We ran PET-OMat-S (machine-learned potential) on Cr5NiTe6 in P-3m1 and found that its formation energy is -0.07 eV per atom.
When MnNiAl2 in No. 123 is calculated with r2SCAN (remark: doubtful: it includes the strain energy of another functional's geometry), the formation energy is -0.42 eV per atom.
When La4CoZn in No. 216 is calculated with PBE, the formation energy is -0.17 eV per atom.
When Sc2RuBiO6 in R3 is calculated with PBEsol, the formation energy is -2.24 eV per atom.
We ran r2SCAN on a sheet of InSc3SeTe5 and found that its formation energy is -1.05 eV per atom.
We ran PBE+D3(BJ) on TaPtS4 in No. 10 and found that its formation energy is -0.68 eV per atom.
When Zn2SSe in No. 156 is calculated with rev-vdW-DF2, the formation energy is -0.54 eV per atom.
Experiment gives BN (phase not stated) a formation enthalpy of -254.4 kJ/mol (298 K). When BN in No. 187 (WC-type starting geometry) is calculated with rev-vdW-DF2, the formation energy is 1.17 eV per atom.
We ran PBE on RbLaZr2O6 in No. 38 and found that its formation energy is -3.20 eV per atom.
When Pb4S2SeTe in No. 47 is calculated with r2SCAN, the formation energy is -0.58 eV per atom.
We ran PBEsol on TiTa in No. 25 and found that its formation energy is 0.11 eV per atom.
We ran PBE+D3 on In3Ga4AlSb8 in No. 6 (remark: doubtful: it includes the strain energy of another functional's geometry) and found that its formation energy is -0.15 eV per atom.
When CaSnZr2O6 in No. 123 is calculated with r2SCAN (remark: doubtful: it includes the strain energy of another functional's geometry), the formation energy is -2.99 eV per atom.
When a sheet of Nb3S5Se is calculated with PET-OMAD-S (machine-learned potential), the formation energy is -1.07 eV per atom.
We ran r2SCAN on ScAlO3 in Cm and found that its formation energy is -3.48 eV per atom.
When Li2SrTa2S7 in No. 139 is calculated with MACE-MPA-0 (machine-learned potential) (remark: doubtful: it relaxed to a cell whose proportions differ from the given one's by over 8%), the formation energy is -1.14 eV per atom.
We ran r2SCAN on MoVS3Te in No. 156 (remark: doubtful: it includes the strain energy of another functional's geometry) and found that its formation energy is -0.78 eV per atom.
We ran AM05 on AuAl5S8 in No. 216 and found that its formation energy is -0.90 eV per atom.
We ran LDA on GeSiC2 in No. 187 and found that its formation energy is 0.68 eV per atom.
When a sheet of TiSnS2Se2 is calculated with PBE, the formation energy is -0.73 eV per atom.
We ran r2SCAN on Ga4Sb3P in No. 215 (remark: doubtful: it includes the strain energy of another functional's geometry) and found that its formation energy is -0.25 eV per atom.
We ran PBEsol on SrCaHf2O6 in No. 123 and found that its formation energy is -3.31 eV per atom.
When PbPd3Te4 in No. 47 is calculated with LDA (remark: doubtful), the formation energy is -0.05 eV per atom.
We ran LDA on HfZrSe3Te in P3m1 (remark: doubtful: it includes the strain energy of another functional's geometry) and found that its formation energy is -1.24 eV per atom.
We ran r2SCAN on Ta2NbCN2 in Pm (remark: doubtful: it includes the strain energy of another functional's geometry) and found that its formation energy is -1.00 eV per atom.
When Co4SiGe3 in No. 146 is calculated with TPSS (remark: doubtful: it includes the strain energy of another functional's geometry), the formation energy is -0.35 eV per atom.
When Ga2Al2N3P in No. 156 is calculated with PBEsol (remark: doubtful: it includes the strain energy of another functional's geometry), the formation energy is -0.83 eV per atom.
When Pb3C5 in No. 8 is calculated with PBEsol (remark: doubtful: it includes the strain energy of another functional's geometry), the formation energy is 1.37 eV per atom.
We ran PBEsol on In6AlSb5As2 in No. 160 and found that its formation energy is -0.10 eV per atom.
We ran PBEsol on AlBNSb in No. 156 and found that its formation energy is -0.22 eV per atom.
We ran PET-MAD-S 1.6 (machine-learned potential) on ZnSiN2 in R3m and found that its formation energy is -0.69 eV per atom.
We ran PET-OMat-S (machine-learned potential) on TiTaN in No. 65 and found that its formation energy is -1.12 eV per atom.